Calculated properties

When intermetallic NbAuAl in P6_3/mmc is calculated with WC, the computed Eg is 0.00 eV.
When indium aluminum oxide (InAlO3) in R-3 is calculated with r2SCAN+D3(BJ)-ATM, the hole effective mass mh* harmonically averaged over directions is 2.150 mₑ.
We ran PBEsol on HSE06 bands with spin–orbit coupling on hafnium tin sulfide (HfSnS4) in P-3m1 ((0001) plane strained biaxially by +0.5%) (remark: doubtful) and found that its hole mobility perpendicular to the strained plane at 300 K is 29.09 cm2/V·s.
When BeMgGe2P4 in I-4 ((110) plane strained biaxially by -2%) is calculated with HSE06, the length of lattice vector c is 10.49 Å, the calculated density is 3.282 g cm⁻³, the mean nearest-neighbour (NN) spacing is 2.251 Å, the d_min(P–first shell) is 2.173 Å, the maximum first-shell P–neighbour separation r_max is 2.458 Å and the out-of-plane strain ε⊥ for the (110) orientation is 1.341 %.
When Sc2C3N6 in C2/m is calculated with HSE06, the computed Eg is 2.92 eV.
When Sc4PAsSb2 in P2/m is calculated with r2SCAN+SOC, the E_f is -1.37 eV/atom.
We ran PBEsol on cesium scandium telluride (CsScTe2) in Ama2 and found that its hole effective mass mh* harmonically averaged over directions is 1.572 mₑ, its shear modulus (VRH average) is 3.26 GPa, its Young's modulus (Voigt–Reuss–Hill average) is 8.50 GPa, its polycrystalline Poisson's ratio ν (Hill average) is 0.301 and its longitudinal wave speed cL in a polycrystal is 1.742 km s⁻¹.
We ran r2SCAN on intermetallic Zr2AgAl in P4/mmm (uniaxial strain ∥ [110]: +1.5%) (remark: doubtful: the average over energy may be far from the value at the Fermi level itself, and can even change the other way) and found that its D(E) averaged from about 0.2 eV below to about 0.2 eV above EF is 0.799 states/eV per atom.
We ran r2SCAN on GaAl3N2As2 in P3m1 (on the lattice of GaAl3N2P2) and found that its mean nearest-neighbour (NN) spacing is 2.061 Å and its mean bond length between the As site and its 4 nearest neighbours is 2.316 Å.
When Cd4O3S in I-42m (at 12 GPa) is calculated with vdW-DF-cx, the cell volume per atom is 14.5 Å3/atom.
We ran HSE06 on CdLuAsS in R3m (on the lattice of CdInAsS) and found that its computed lowest direct bandgap is 2.214 eV.
We ran PET-OMat-S (machine-learned potential) on TiIrRuGe in I-4m2 and found that its minimum optical phonon frequency ω_min at the Γ point (imaginary modes negative) is 107.4 cm-1.
When hafnium telluride (HfTe) in P6_3mc is calculated with SCAN (remark: doubtful: the k-mesh, or the interpolation on it, may be too coarse), the D(E) averaged from about 0.2 eV below to about 0.2 eV above EF is 0.609 states/eV per atom and the mean Fermi velocity ⟨vF⟩ is 1.892 10⁵ m/s.
We ran HSE06+D3(BJ) on Ti3Se5S in P31m and found that its computed Eg is 0.00 eV.
We ran PET-MAD-S 1.6 (machine-learned potential) on Rh2Cu3 in R-3m (+0.5% biaxial strain in the (0001) plane) and found that its ΔE vs. the undeformed cell is 0.605 meV atom⁻¹ and its mean in-plane normal stress in the tension-positive convention is 1.516 GPa.
When magnesium mercury zinc sulfide (Mg2Hg3Zn3S8) in P3m1 is calculated with PBEsol, the minimum optical phonon frequency ω_min at the Γ point (imaginary modes negative) is 17.53 cm-1 and the κL (⊥ c, 300 K) is 2.732 W m-1 K-1.
We ran BEEF-vdW on Ga2AlSbAs2 in C222 and found that its E_f is 0.05 eV/atom.
When beryllium cadmium zinc telluride (BeCd2Zn3Te6) in P3m1 is calculated with rVV10, the E_f is -0.36 eV/atom.
When Mg2BaSeS2 in Immm (uniaxial strain ∥ [001]: +3%) is calculated with PBEsol, the ΔE vs. the undeformed cell is 5.254 meV atom⁻¹ and the uniaxial stress (tension positive) is 2.330 GPa.
When ZrSrSO6 in P312 (+3.6% [11-20]/[0001] shear strain) is calculated with PBEsol, the ΔE vs. the undeformed cell is 1.982 meV atom⁻¹ and the shearing stress is 1.328 GPa.
When cesium gold iodide (Cs2AuI) in Fm-3m is calculated with HSE06, the computed Eg is 3.49 eV.
When manganese mercury telluride (Mn3HgTe4) in P1 (uniaxial strain ∥ [010]: -3%) is calculated with PBEsol, the net magnetic moment μ is 0.00 μB/atom.
When Zr2HfSiO8 in I-42m (at 20 GPa) is calculated with MACE-MPA-0 (machine-learned potential), the cell volume per atom is 10.2 Å3/atom.
When GeBiTe3 in R-3 (uniaxial strain ∥ [1-100]: +1.5%) is calculated with PET-OMat-S+D3(BJ) (machine-learned potential), the ΔE vs. the undeformed cell is 0.771 meV atom⁻¹ and the uniaxial stress (tension positive) is 0.521 GPa.